First-principles data

compound, symmetry, case, method, remark, result
tantalum nitride, Fm3̄m, "brittle cleavage parallel to the (110) crystallographic plane, both surfaces Ta–N terminated, initial interplanar distance 1.55 Å at the cleavage plane", r2SCAN meta-GGA, "not checked against measurements; in r2SCAN the structure is unstable, or nearly so, even before it's strained; r2SCAN probably overstates the clean faces' magnetism; the slab has begun to turn into another phase", sum of the unrelaxed surface energies of the two cleavage faces (γ1 + γ2) 4.92 J/m^2; rigid W_sep per broken bond 1.05 eV
VN, Fm-3m, "cleavage on the (110) plane, cut between atomic planes 1.45 Å apart, with V and N outermost on both sides", r2SCAN meta-GGA, "not checked against measurements; a lower magnetic state may have been missed; in r2SCAN the structure is unstable, or nearly so, even before it's strained; r2SCAN probably overstates the clean faces' magnetism", sum of the unrelaxed surface energies of the two cleavage faces (γ1 + γ2) 5.81 J/m^2; rigid W_sep per broken bond 1.08 eV
nickel monosilicide, Pnma, "brittle cleavage parallel to the (100) crystallographic plane, MnP-type, b < a < c, cleaved between atomic layers 0.73 Å apart, both faces Si-terminated", r2SCAN meta-GGA, not checked against measurements, sum of the unrelaxed surface energies of the two cleavage faces (γ1 + γ2) 4.90 J/m^2; ideal cleavage strength (rigid separation) 35.2 GPa; opening displacement at peak traction 0.6 Å; rigid W_sep per broken bond 0.71 eV
niobium carbide, Fm3̄m, "brittle cleavage parallel to the (111) crystallographic plane, fracture surfaces ending in C and Nb layers respectively, originally 1.29 Å apart", r2SCAN+rVV10 on r2SCAN geometries, not checked against measurements; r2SCAN probably overstates the clean faces' magnetism, sum of the unrelaxed surface energies of the two cleavage faces (γ1 + γ2) 10.48 J/m^2; maximum traction under rigid separation (estimated at the r2SCAN peak-traction opening) 67.0 GPa